Simulation summary

r2SCAN+rVV10 predicts that the CrB-type VB(010) surface [Cmcm, no. 63] has a work function of 3.96 eV. r2SCAN predicts that the cubic Nb₃Al₂C(210) surface [P4₁32, no. 213] has a work function of 4.03 eV. r2SCAN gives the cubic CuCr₂S₄(310) surface [Fd-3m, no. 227] a work function of 5.75 eV. r2SCAN predicts that the tetragonal Fe₂GeSi(110) surface [P4/mmm, no. 123] (treated as non-magnetic) has a work function of 4.80 eV. r2SCAN+U gives the tetragonal LiBa₂ScO₄(001) surface [P4/mmm, no. 123] a work function of 1.94 eV. r2SCAN predicts that the orthorhombic TaMoB(061) surface [Cmcm, no. 63] has a work function of 4.66 eV. r2SCAN predicts that the orthorhombic NbSi(111) surface [Cmcm, no. 63] has a work function of 4.45 eV. r2SCAN gives the hexagonal La₅Si₃(10-12) surface [P6₃/mcm, no. 193] a work function of 2.90 eV. r2SCAN gives the (11-20) surface of Zr5Sn4 [P63/mcm] a work function of 3.98 eV. r2SCAN gives the tetragonal Ti₂RhAl(112) surface [I4/mmm, no. 139] a work function of 4.38 eV. r2SCAN gives the cubic BaAuGa(210) surface [P2₁3, no. 198] a work function of 3.09 eV. r2SCAN predicts that the (20-1) surface of Li3LaPd2 [C2/m] has a work function of 2.68 eV. r2SCAN gives the (-121) surface of ScTi9N9 [P-1] a work function of 2.69 eV. r2SCAN predicts that the (021) surface of ErSiH [Cmcm] has a work function of 4.39 eV. r2SCAN+rVV10 gives the hexagonal LaVGe₃(21-30) surface [P6₃/mmc, no. 194] a work function of 4.12 eV. r2SCAN+rVV10 predicts that the tetragonal BaTl₈(332) surface [I4/mmm, no. 139] has a work function of 3.37 eV. r2SCAN+rVV10 gives the monoclinic Ba₃LaS₄(121) surface [P2/c, no. 13] a work function of 1.73 eV. r2SCAN gives the (021) surface of PmIrSi2 [Cmcm] a work function of 3.13 eV. r2SCAN gives the (110) surface of BaAgIn4 [Cmcm] a work function of 3.14 eV. r2SCAN predicts that the orthorhombic ZrPdAl₂(112) surface [Cmcm, no. 63] has a work function of 4.39 eV. r2SCAN predicts that the orthorhombic ZrTiIr(101) surface [Imma, no. 74] has a work function of 2.98 eV. r2SCAN predicts that the tetragonal CaB₄(111) surface [P4/mbm, no. 127] has a work function of 3.34 eV. r2SCAN predicts that the tetragonal NiPdAl₂(103) surface [P4/mmm, no. 123] (treated as non-magnetic) has a work function of 4.52 eV. r2SCAN gives the (10-1) surface of Mn8CoNi9Al18 [C2/m] a work function of 4.51 eV. r2SCAN predicts that the (013) surface of ZrRhSi [Pnma] has a work function of 4.13 eV. r2SCAN gives the orthorhombic MnFeAl₂(012) surface [Pmmm, no. 47] a work function of 4.46 eV. r2SCAN predicts that the monoclinic ZrTa₃N₆(10-2) surface [P2₁/m, no. 11] has a work function of 3.65 eV. r2SCAN gives the tetragonal Ta₅W₄(109) surface [I4/mmm, no. 139] a work function of 4.86 eV. r2SCAN+rVV10 predicts that the (10-1) surface of Ni2ZrTe3 [P21/m] has a work function of 4.88 eV. r2SCAN predicts that the FeB-type LaSi(010) surface has a work function of 2.84 eV. r2SCAN predicts that the cubic LiRh₂Sb(331) surface [Fm-3m, no. 225] has a work function of 3.98 eV. r2SCAN gives the (112) surface of BaPd2Sb2 [I4/mmm] a work function of 3.79 eV.